Calculated properties

1. RbBBr4 [Pmn21]: r2SCAN+rVV10 electron effective mass along b 0.67 m_0, electron mass parallel to the a-axis 2.0 m_0, electron effective mass along the c axis 3.9 m_0
2. NaLi2Sb3S6 [C2/m, no. 12]: r2SCAN electron effective mass along b 0.19 m_0, effective mass mn* for electrons 26° away from [101] 0.28 m_0, effective mass mn* for electrons 15° away from [10−1] 2.8 m_0
3. intermetallic Li3CeBi2 [P-3m1, no. 164]: r2SCAN me* (∥ ab) 0.49 m_0, electron effective mass along the c axis 0.62 m_0
4. selenium monosulfide [Fddd, no. 70]: r2SCAN+rVV10 electron effective mass along b 0.71 m_0, electron effective mass along the c axis 0.93 m_0, electron mass parallel to the a-axis 1.2 m_0
5. CrVO4-type TiPO4 [Cmcm]: r2SCAN+U electron effective mass along b 4.0 m_0, electron mass parallel to the a-axis 4.4 m_0, electron effective mass along the c axis 6.0 m_0
6. FrNdCdSe3 [Cmcm]: r2SCAN+rVV10 electron effective mass along the c axis 0.26 m_0, electron mass parallel to the a-axis 0.27 m_0, electron effective mass along b 0.34 m_0
7. Bi2SeS2 [Immm]: r2SCAN+rVV10 electron effective mass along b 0.15 m_0, electron mass parallel to the a-axis 0.16 m_0, electron effective mass along the c axis 0.34 m_0
8. C30H36B2O4 [P-1]: r2SCAN+rVV10 effective electron mass at 20° to the a direction 5.9 m_0, electron effective mass along [1−10] 16 m_0
9. C6H11NO3 [P21]: r2SCAN+rVV10 electron effective mass along b 4.6 m_0, effective electron mass at 8° to the a direction 8.1 m_0, electron effective mass at 8° from c* 48 m_0
10. Cs2RbSb2Cl9 [P-3m1, no. 164]: r2SCAN+rVV10 me* (∥ ab) 0.90 m_0, electron effective mass along the c axis 0.64 m_0
11. Rb3Na2CuP2 (rubidium sodium copper phosphide) [P63/mmc, no. 194]: r2SCAN+rVV10 me* (∥ ab) 0.29 m_0, electron effective mass along the c axis 0.27 m_0
12. Zn2Ni3O8 (zinc nickel oxide) [C2/m, no. 12]: r2SCAN+U electron effective mass at 28° from c* 1.2 m_0, electron effective mass along b 1.9 m_0, effective electron mass at 28° to the a direction 2.2 m_0
13. C4H10CaN2O5 [P-1]: r2SCAN+rVV10 effective mass mn* for electrons 14° away from [1−1−1] 2.2 m_0, effective mass mn* for electrons 19° away from [101] 3.7 m_0, effective mass mn* for electrons 5° away from [11−1] 44 m_0
14. CsNa2TlI4 (cesium sodium thallium iodide) [P2/m, no. 10]: r2SCAN+rVV10 electron effective mass along the c axis 0.41 m_0, electron effective mass along b 0.56 m_0, effective electron mass along a* 1.3 m_0
15. VCl3·6H2O [P21/c, no. 14]: r2SCAN+U+rVV10 electron effective mass along b 24 m_0, conduction-band effective mass at 2° from the c axis 40 m_0
16. Na2YIO6 [P21/c]: r2SCAN me* (⊥ ab) 0.69 m_0, electron effective mass along b 0.75 m_0, electron mass parallel to the a-axis 0.83 m_0